First-principles data

With rev-vdW-DF2, we obtain for the band of the C-C stretch of CH2 bonded to C and Si (mixed with the C-C stretch of CH3 bonded to C; one mode per cell) at the reacting site after the step O-H* + Si(nPr)(OMe)3 → O-Si(nPr)(OMe)2* + MeOH on Q³ α-cristobalite SiO2(101) surface (4.9 SiOH nm⁻²) (computational cell 1.6 nm² in area) (remark: the product may have lower forms) a mean length of the stretching bonds of 1.542 Å.

With PBEsol, we obtain for the band of the N-H stretch of weakly hydrogen-bonded NH bonded to two Si (3 modes per cell) at the reacting site after the step N-H* + HfCl4 → N-HfCl3* + HCl on β-Si3N4(10-10) with 4.5 NH2 and 4.5 NH per nm² (1.3 nm² cell) (remark: the product may have lower forms) a mean length of the stretching bonds of 1.027 Å.

Calculations on the band of the symmetric N-H stretch of NH2 bonded to two Hf (3 modes per cell) at the reacting site before the step N-H* + HfCl4 → N-HfCl3* + HCl on aminated m-HfO2(001) (bridging NH2: 3.8 nm⁻², bridging OH: 3.8 nm⁻²) (computational cell 1.1 nm² in area) with rev-vdW-DF2 yield a mean length of the stretching bonds of 1.023 Å.

Calculations on the band of the O-H stretch of hydrogen-bonded OH bonded to Hf and two La (one mode per cell) at the reacting site before the step O-HfCl3* + H2O → O-HfCl2(OH)* + HCl (earlier: HfCl4 binds at O-H and loses Cl as HCl) on hydroxyl-covered (0001) facet of hexagonal-phase La2O3 (10.0 OH/nm²) (computational cell 1.2 nm² in area) with r2SCAN+rVV10 (remark: one of several forms of this termination) yield a mean length of the stretching bonds of 0.972 Å, a Cartesian force constant between the bond's two atoms (along the bond) of 44.5 eV/Å² and a hydrogen-bond length from H to O of 2.09 Å.

With PBEsol, we obtain for the band of the symmetric B-H stretch of BH2 bonded to Si and Sn (one mode per cell) at the reacting site after the step BH3(g) → BH2* + H* (at the two atoms of one dimer (bare Si and bare Sn)) on bare Si(001)-2×1 (computational cell 2.4 nm² in area) (remark: the product may have lower forms) a mean length of the stretching bonds of 1.212 Å.

With rev-vdW-DF2, we obtain for the band of the Mo-O stretch of O bonded to Mo and Ti (mixed with the Ti-O stretch of O bonded to Mo and Ti; the lower in wavenumber of 2 such; one mode per cell) at the reacting site after the step MoO2Cl2 → MoO2Cl* + Cl* on bare (100) facet of TiN (computational cell 1.2 nm² in area) (remark: the product may have lower forms) a mean length of the stretching bonds of 1.854 Å.

With r2SCAN+rVV10, we obtain for the band of the C-H stretch of CH3 bonded to two Ru (the higher in wavenumber of 2 such; one mode per cell) at the reacting site after the step AlMe3 → AlMe2* + Me* on clean Ru(0001) surface (computational cell 1.0 nm² in area) (remark: the product may have lower forms) a mean length of the stretching bonds of 1.098 Å and a Cartesian force constant between the bond's two atoms (along the bond) of 29.0 eV/Å².

With PBEsol, we obtain for the band of the symmetric Mo-C stretch of CH3 bonded to three Mo (mixed with the rock of CH3 bonded to three Mo; one mode per cell) at the reacting site after the step GaMe3 → GaMe2* + Me* on clean Mo(110) surface (computational cell 1.1 nm² in area) (remark: the product may have lower forms) a mean length of the stretching bonds of 2.313 Å.

Calculations on the band of the symmetric Rh-F stretch of F bonded to three Rh (one mode per cell) at the reacting site after the step MoF6 → MoF5* + F* on clean Rh(111) surface (computational cell 1.0 nm² in area) with rev-vdW-DF2 (remark: the product may have lower forms) yield a mean length of the stretching bonds of 2.234 Å.

With r2SCAN+rVV10, we obtain for the band of the C-C stretch of CH3 bonded to C (mixed with the rock of CH3 bonded to C; one mode per cell) at the reacting site after the step O-H* + Ru(EtCp)2 → O-Ru(EtCp)* + EtCpH on hydroxylated (0001) surface of α-Al2O3 at a bridging OH coverage of 15.3 nm⁻² (computational cell 1.4 nm² in area) (remark: the product may have lower forms) a mean length of the stretching bonds of 1.524 Å, a Cartesian force constant between the bond's two atoms (along the bond) of 18.4 eV/Å² and a share of the named motion in the band of 38 %.